Computed values

## gas-phase dissociative ionization e⁻ + PH2(OiPr) → PH2⁺ + OiPr + 2 e⁻
B2GP-PLYP-D3(BJ)//ωB97X-D3(BJ) results
remark: not checked against measurements
thermochemical threshold energy at 0 K: 13.18 eV

## gas-phase protolysis Cu(acac)2 + HCl → Cu(acac)Cl + Hacac, Hacac: acetylacetone (enol), acac: acetylacetonate
ωB97M-V//ωB97X-D3(BJ) results
Eckart tunneling factor at the highest transition state (100 °C): 1
Eckart tunneling factor at the highest transition state (200 °C): 1
Eckart tunneling factor at the highest transition state (300 °C): 1
Eckart tunneling factor at the highest transition state (400 °C): 1

## clean RuAl(110) surface, surface Al atom (bonded to 6 Ru and 4 Al, and to N of the adsorbate; level with the adsorbate-free surface's top heavy atom) beside intact adsorbed pyrrole, coverage 1.00 per nm²
r²SCAN ΔSCF on r²SCAN+rVV10 geometries results
remark: its lab check passed, but had no case like this; its calibration, in a metal, may not carry over
core-level Al 2p3/2 binding energy (from the Fermi level, calibrated to one measured line): 72.27 eV

## gaseous LaCl3(OMe2), name: trichloro(dimethyl ether)lanthanum
ωB97X-D3(BJ) results
Hirshfeld charge on the La atom: 0.76 e
Hirshfeld charge on each Cl atom: -0.35 e
Hirshfeld charge on the dimethyl ether ligand: 0.30 e

## gaseous SeMe(CF3), name: methyl(trifluoromethyl)selenium
PBE0-D3(BJ)//ωB97X-D3(BJ) results
remark: not checked against measurements
adiabatic ionization energy: 9.11 eV
adiabatic electron affinity (the anion is in loosely held pieces): 0.17 eV
anion vertical detachment energy (the anion is in loosely held pieces): 3.14 eV

## InGaZnO₄ (P2/m), Co dopant on a Ga site, with its cations ordered, in its lowest form at each charge
DFT (r2SCAN) results
remark: the supercell may bias an open shell's anisotropy; not checked against measurements
slope of the formation energy with tensile biaxial strain in the (001) plane (charge -1, Fermi level at the valence band top): -87 meV/%
slope of the formation energy with tensile strain under uniaxial stress along [100] (charge -1, Fermi level at the valence band top): -8 meV/%

## WC (P6̄m2), isolated 1.75 nm thick (112̄0) slab, 12 atomic layers, in a competing spin state with moments of up to 0.09 μB that sum to 0.16 μB
RPBE on rescaled r²SCAN geometries results
remark: functionals differ widely on its moments
relative energy per 24-atom cell (above its nonmagnetic state): 0.00 eV

## amorphous mixed oxide of indium, gallium and zinc in the atomic proportions 2:1:2, O atom (bonded to 2 In and 1 Ga; 2.76 Å from the defect) at an O vacancy holding two H (charge 0; as two H on metals; the missing O was bonded to 3 In and 1 Ga; nearest metals Ga at 1.9 Å, In at 2.3 Å, In at 2.6 Å, In at 2.6 Å and Ga at 3.3 Å)
DFT (r2SCAN) results
remark: not checked against measurements; a learned potential made the glass; with the core hole its sign may differ
initial-state O 1s binding-energy shift (relative to its element's mean in the defect-free film): -0.47 eV
initial-state O 1s binding-energy shift (relative to the same atom without the defect): 0.04 eV

## aqueous conversion of C6H9NO6 (singlet, protonated at amine N and carboxyl O ×2) to C6H9NO6 (singlet, closed by a hydrogen bond from an acidic OH to another of its oxygens, protonated at carboxyl O ×3), ligand, in any protonation state: nitrilotriacetate
PBE0-D3(BJ)/SMD//B3LYP-D4 with no outer waters results
remark: not checked against measurements
standard Gibbs energy change at 25 °C: -2.8 kJ/mol

## 4H-SiC (P63mc), Sb migration by the vacancy mechanism, path: the lowest for long-range travel, on Si's site, paired with a vacancy of Si, charge -2
hybrid DFT (HSE06) results
remark: not checked against measurements
migration barrier: 2.77 eV

## substitutional Si_(1−x)Te_x (Fd-3m, x = 3.12%, [Te] = 1.5×10²¹ cm⁻³), periodic array of neutral dopants, at the undoped r2SCAN lattice, no spin-orbit coupling
TASK on r²SCAN geometries results
remark: not checked against measurements; the mass is rough, as the band is strongly mixed
band velocity relative to the undoped band's (corrected for the array's band folding, at the Fermi surface): 0.97

## gas-phase ion-pair formation e⁻ + AlMe(NH2)2 → Al(NH2)2⁺ + CH3⁻ + e⁻
r²SCAN-D4//ωB97X-D3(BJ) results
remark: not checked against measurements
thermochemical threshold energy at 0 K: 10.24 eV

## the Σ19 (331)[1-10] symmetric tilt grain boundary in fcc Rh
DFT (r2SCAN) results
remark: this method missed its lab check
grain boundary energy: 1.284 J/m²
excess volume per area: 0.28 Å

## Mg and Sn co-doped wurtzite AlN (25% and 25% of cation sites, respectively), stress-free, one quasi-random Al24Mg12Sn12N48 cell
DFT (r2SCAN) results
longitudinal sound speed along c at open circuit: 8.33 km/s

## gas-phase reaction CH2CHOH → C2H2 + H2O
r²SCAN-D4//PBE0-D3(BJ) results
remark: the same calculation in ωB97M-V missed its lab check on main-group barriers
activation enthalpy at 298 K (one step): 323.5 kJ/mol

## (0001)-oriented α-Al₂O₃ with its surface hydroxylated to 15.3 bridging OH per nm², O atom (in C8H11O2Si; bonded to C and Si; accepting an H bond from O; one of 2 alike) of the adsorbed product of the step O-H* + SiPh(OMe)3 → O-SiPh(OMe)2* + MeOH, coverage 0.73 per nm²
r²SCAN on r²SCAN+rVV10 geometries results
remark: the product may have lower forms
Bader charge of O (ground state): -1.39 e
Bader charge of O (with the core hole, counting its charge): -0.79 e
adsorbate's gain of Bader electrons with the core hole (which overstates the charge transfer): 0.12
range of the initial-state O 1s shifts over the like atoms (highest less lowest): 0.05 eV

## HfN (Fm3̄m), Ni diffusing interstitially
HSE06 on r²SCAN geometries results
remark: not checked against measurements; a hybrid on so coarse a k-mesh is unreliable in a metal
migration barrier (in all three dimensions): 0.84 eV

## isolated Si⁰–Ga⁰ atom pair, lowest electronic state found, spin-unrestricted
scalar-relativistic r²SCAN results
expectation value of S² (0.5 Å apart): 0.76
expectation value of S² (0.6 Å apart): 0.76
expectation value of S² (0.7 Å apart): 0.76
expectation value of S² (0.8 Å apart): 0.76
expectation value of S² (0.9 Å apart): 0.76
expectation value of S² (1 Å apart): 0.76

## amorphous indium gallium zinc oxide (In:Ga:Zn = 2:1:1 in atomic ratio) with interstitial hydrogen, 171-atom sample no. 2
r²SCAN + transition-state theory results
remark: a learned potential made the glass; not checked against measurements
ratio of the proton's diffusivity to the deuteron's (at 100 °C): 1.1
ratio of the proton's diffusivity to the deuteron's (at 200 °C): 1.2
ratio of the proton's diffusivity to the deuteron's (at 300 °C): 1.3
ratio of the proton's diffusivity to the deuteron's (at 400 °C): 1.4

## a-HfO₂ (6.7 OH/nm²), surface Hf atom (bonded to 6 O, and to N of the adsorbate; 3.0 Å below the adsorbate-free surface's top heavy atom) beside reacted Hf(NMe2)4 (turned into C8H25HfN4 (with H from the slab, on Hf and O)), coverage 0.84 per nm²
HSE06 ΔSCF on r²SCAN+rVV10 geometries results
remark: its lab check passed, but had no case like this; one small patch, and a learned potential made the glass; other products may be lower; less sure for a transition metal in a compound
core-level Hf 4f7/2 binding-energy shift (relative to the substrate's own line): 0.53 eV

## amorphous mixed oxide of indium, gallium and zinc in the atomic proportions 3:1:1, O atom (bonded to 4 In; 3.91 Å from the defect) at interstitial H (charge +1; as a hydroxyl; nearest metals In at 2.4 Å, In at 2.5 Å, In at 2.6 Å, Ga at 3.1 Å and In at 3.1 Å)
DFT (r2SCAN) results
remark: such values missed their lab check; a learned potential made the glass
quadrupole coupling C_Q of ¹⁷O: 1.32 MHz
field-gradient asymmetry η: 0.73

## amorphous mixed oxide of indium, gallium and zinc in the atomic proportions 1:2:1, O atom (neighbours Ga at 1.82 Å (which has 4 O), Ga at 1.89 Å (5 O), In at 2.09 Å (5 O); 2.66 Å from the defect) at an O vacancy (charge 0; the missing O was bonded to 1 In, 2 Ga and 1 Zn; nearest metals Ga at 1.6 Å, In at 1.7 Å, Ga at 2.5 Å, Zn at 2.6 Å and In at 3.8 Å)
DFT (r2SCAN) results
remark: such values missed their lab check; a learned potential made the glass
quadrupole coupling C_Q of ¹⁷O: 5.89 MHz
field-gradient asymmetry η: 0.34

## ZnS (F4̄3m), antiphase boundary with (110) as its boundary plane, after sliding sideways from the ideal structure, with 2×10²⁰ free electrons per cm³
DFT (r2SCAN) results
expansion normal to the fault: 0.126 Å

## gaseous InCl(NEtMe), name: chloro(ethylmethylamido)indium
binary-encounter-Bethe (BEB) theory on Hartree-Fock orbitals with an ωB97M-V threshold results
remark: not checked against measurements
peak total electron-impact ionization cross section: 17.4 Å²
electron energy at the peak of the ionization cross section: 74 eV

## WN (Pm3̄m), Si dopant on a N site, rich limits set by the pure elements or spontaneous vacancies, ignoring other compounds
RPBE on r²SCAN geometries results
remark: not checked against measurements
solution energy (W-rich, Si from bulk Si): 1.79 eV
solution energy (N-rich, Si from bulk Si): 2.26 eV

## surface reaction SiClF₃_ads → SiF₃_ads + Cl_ads on tetragonal MoSi₂(110) terminated by both Mo and Si atoms
RPBE//rev-vdW-DF2 results
remark: not checked against measurements
reaction energy (each species adsorbed separately): -1.14 eV

## dissociative electron ionisation of an isolated CCl₂BrI molecule into CClBrI⁺, atomic chlorine and 2 outgoing electrons
ωB97M-V//ωB97X-D3(BJ) results
thermochemical threshold energy at 0 K: 10.64 eV

## zinc-blende SiGe (F-43m), Rh on Si's site, an ordered alloy, net spin 0 μB at charge +1 and 1 μB at charge 0
DD-r²SCAN results
remark: the same atoms are lower as another defect; such values missed their lab check
relaxation energy (charge +1, from the geometry of charge 0): 0.14 eV
Huang Rhys factor (charge +1, from the geometry of charge 0): 10
effective phonon energy (charge +1, along the +1/0 configuration coordinate): 13 meV
relaxation energy (charge 0, from the geometry of charge +1): 0.13 eV
Huang Rhys factor (charge 0, from the geometry of charge +1): 9.9
effective phonon energy (charge 0, along the +1/0 configuration coordinate): 13 meV

## Hf in place of Ti at the 180° domain wall on (100) in tetragonal BaTiO3, with a and b clamped to SrTiO3, charge 0, defect at (0.5, 0.5, 0.5) of the non-polar parent's cell, one defect per 65 Å² of wall
LDA on r²SCAN+rVV10 geometries results
remark: not checked against measurements
binding energy to the wall (positive if they attract): 0.024 eV
size of its energy difference between the two domains: 0.000 eV

## α-cristobalite SiO2(101) with 4.9 single silanols per nm², etch step (*O)SiF3 + CHF3(g) → *OCHF2 + SiF4(g) (CHF3 breaking the last Si-O back bond; once the site has reacted with 2 HF), 1.63 nm² cell
r²SCAN+rVV10 results
length of the new O-C bond in the product: 1.35 Å

## gaseous AsCl2(SMe), name: dichloro(methanethiolato)arsine
PBE0-D3(BJ)//ωB97X-D3(BJ) results
remark: not checked against measurements
vertical ionization energy: 9.44 eV
adiabatic ionization energy: 9.03 eV
vertical electron affinity: 0.27 eV
adiabatic electron affinity: 1.64 eV
anion vertical detachment energy: 3.08 eV

## SiCl₂(CH₃)₂ adsorbed on the Ni(111) surface
detailed balance with unit sticking on r²SCAN+rVV10//rev-vdW-DF2 results
remark: the same calculation in rev-vdW-DF2 missed its lab check on binding energies
log10 of the desorption rate constant in s⁻¹ (200 °C): 9.6
log10 of the desorption rate constant in s⁻¹ (300 °C): 10.7
log10 of the desorption rate constant in s⁻¹ (400 °C): 11.4